Crystal  Symmetry  Case  Method  Remark  Result
Cu  Fm-3m  Re on Cu's site at the top of the slip by 1/2[1-10] on (110)  r²SCAN  -  Q_Bader(Re), site nearest the fault plane 0.05 e; shortest interatomic distance from Re at the site adjacent to the fault plane (closest site) 2.401 angstrom; Bader charge on Re in the bulk-like region far from the fault 0.01 e; shortest interatomic distance to Re at a site far from the fault 2.553 angstrom; V_rel (far from the fault) 4.3 Å3
one Re atom on free-standing pristine monolayer 1H-WSe2  -  where it lands  r²SCAN+rVV10  -  QTAIM charge of Re 0.35 e; Hirshfeld spin moment of Re 2.10 μ_B; net spin magnetization 3 μ_B; minimum Re–Se distance 2.32 angstrom; minimum Re–W distance 2.57 angstrom
excess Re atom in non-crystalline Ti42C17N41  -  relaxed from the largest voids, site-averaged  r²SCAN  a learned potential made the glass  q_Bader(Re) at the energy minimum 0.68 e; atoms-in-molecules (AIM) volume of Re at its stable site 17.1 Å3; magnetic moment of Re at rest 0.0 μ_B; d_NN of Re at its relaxed site 2.05 angstrom
one Re atom on free-standing pristine monolayer 1T-ZrS2  -  where it lands  r²SCAN+rVV10  -  QTAIM charge of Re 0.44 e; Hirshfeld spin moment of Re 0.77 μ_B; net spin magnetization 1 μ_B; minimum Re–S distance 2.27 angstrom; minimum Re–Zr distance 2.87 angstrom